ZrMo2Se8 (P-3m1) by mTASK -> hole mass (harmonic mean over directions) 0.565 m_e
CsBe4As3 (P4/mmm), +3% [001] uniaxial strain by r2SCAN meta-GGA -> hole mass (harmonic mean over directions) 0.285 m_e, energy relative to the unstrained cell 3.645 meV/atom, uniaxial stress, positive in tension 2.084 GPa
Rb2CaMgSb2 (P-4m2), +1% [001] uniaxial strain by PBEsol+D3 (remark: doubtful) -> hole mass (harmonic mean over directions) 0.821 m_e
NaTaF6 (P42/mcm) by DFT (PBEsol) -> hole mass (harmonic mean over directions) 4.845 m_e, elastic constant C11 45.99 GPa, elastic constant C12 17.03 GPa, elastic constant C13 14.79 GPa, elastic constant C33 38.15 GPa
CH4N2Se (Pmc21) by r2SCAN meta-GGA -> hole mass (harmonic mean over directions) 1.177 m_e
La2InGaC2O2 (P3m1) by DFT (PBEsol) -> hole mass (harmonic mean over directions) 0.798 m_e, shear modulus (Hill average) 59.77 GPa, Young's modulus (Hill average) 154.7 GPa, elastic constant C11 215.7 GPa, elastic constant C12 87.18 GPa
Sc2GeO5 (C2/c), +2% uniaxial strain along [010] by r2SCAN+rVV10 (remark: doubtful) -> hole mass (harmonic mean over directions) 2.681 m_e
RhTeCl (C2/m), +1.2% shear strain between [001] and [010] by rev-vdW-DF2 -> hole mass (harmonic mean over directions) 1.012 m_e, energy relative to the unstrained cell 0.316 meV/atom, shear stress 0.369 GPa
AgBi2S3F (P21/m) by DFT (PBEsol) (remark: doubtful) -> hole mass (harmonic mean over directions) 0.491 m_e
Pb6SSeTe4 (Cm) by r2SCAN meta-GGA (remark: doubtful) -> hole mass (harmonic mean over directions) 0.191 m_e
LiBa2CuAs2 (P-6m2) by r2SCAN meta-GGA -> hole mass (harmonic mean over directions) 0.164 m_e
beta-PbO (Pbcm), pressurized to 1 GPa by v2-sregTM (remark: doubtful) -> hole mass (harmonic mean over directions) 2.052 m_e